## B20 RuSi, Au interstitial (Au_{i})
HSE06 results
remark: this charge state isn't settled
Au–Si nearest-neighbour bond length for charge +2: 2.21 Å